## gas-phase reaction ZrCl3(NC4H8) → ZrCl3 + NC4H8, NC4H8: pyrrolidino
CCSD(T)//PBE0-D3(BJ) results
remark: not checked against measurements
bond dissociation enthalpy at 298 K: 378.7 kJ/mol

## the gas-phase reaction YCp3(NHMe2) → YCp3 + HNMe2
CCSD(T)//PBE0-D3(BJ) results
remark: not checked against measurements
bond dissociation enthalpy at 298 K: 80.5 kJ/mol

## gas-phase reaction ZnMe(CH2tBu) → ZnMe + CH2tBu
PBE0-D3(BJ) results
remark: the same calculation in ωB97M-V missed its lab check
bond dissociation enthalpy at 298 K: 279.7 kJ/mol
reaction entropy at 298 K and 1 bar: 169 J/(mol K)

## the gas-phase reaction Al(GeH3)Cl2 → AlCl2 + GeH3
CCSD(T)//PBE0-D3(BJ) results
remark: not checked against measurements
bond dissociation enthalpy at 298 K: 290.8 kJ/mol

## gas-phase reaction SiMe3(OPh) → SiMe3 + OPh
CCSD(T)//PBE0-D3(BJ) results
remark: not checked against measurements
bond dissociation enthalpy at 298 K: 425.5 kJ/mol

## gas-phase reaction Fe(dmap)2 → Fe(dmap) + dmap, dmap: 1-dimethylamino-2-propoxo
ωB97M(2)//PBE0-D3(BJ) results
remark: not checked against measurements; the functionals disagree widely; a ground state's spin is unsure
bond dissociation enthalpy at 298 K: 467.5 kJ/mol

## gas-phase reaction Nb(NtBu)(OtBu)3 → Nb(NtBu)(OtBu)2 + OtBu
r2SCAN-D4//PBE0-D3(BJ) results
remark: not checked against measurements
bond dissociation enthalpy at 298 K: 442.9 kJ/mol

## gas-phase reaction Si(NMe2)3(O2CH) → Si(NMe2)3 + O2CH
ωB97M(2)//PBE0-D3(BJ) results
remark: not checked against measurements
bond dissociation enthalpy at 298 K: 533.4 kJ/mol

## the gas-phase reaction CHBr3 → CHBr2 + Br
PBE0-D3(BJ) results
bond dissociation enthalpy at 298 K: 241.3 kJ/mol
reaction entropy at 298 K and 1 bar: 149 J/(mol K)

## the gas-phase reaction AlMeCl2(NHMe2) → AlMeCl2 + HNMe2
CCSD(T)//PBE0-D3(BJ) results
bond dissociation enthalpy at 298 K: 158.0 kJ/mol

## the gas-phase reaction As(NHtBu)3 → As(NHtBu)2 + NHtBu
ωB97M-V//PBE0-D3(BJ) results
remark: not checked against measurements
bond dissociation enthalpy at 298 K: 271.2 kJ/mol
Gibbs energy of reaction at 298 K and 1 bar: 205 kJ/mol
Gibbs energy of reaction at 500 K and 1 bar: 157 kJ/mol
Gibbs energy of reaction at 700 K and 1 bar: 110 kJ/mol

## gas-phase reaction MoF4Cl → MoF3Cl + F
CCSD(T)//PBE0-D3(BJ) results
bond dissociation enthalpy at 298 K: 372.0 kJ/mol